When Au(111)/1L-WSi2N4 is calculated with r²SCAN+rVV10 with HSE06 band edges (remark: this method failed a lab check: a barrier's change between two contacts, against spectra), the n-type Schottky barrier height is 1.45 eV and the p-type Schottky barrier height is 1.25 eV.